According to r2SCAN with HSE06 band edges, SrGa2O4 [P21/c] has an n-type doping limit below the CBM of -0.24 eV. According to r2SCAN+rVV10 with HSE06 band edges, BiAl2Se4 [P4/nnc] has an n-type doping limit below the CBM of 0.59 eV.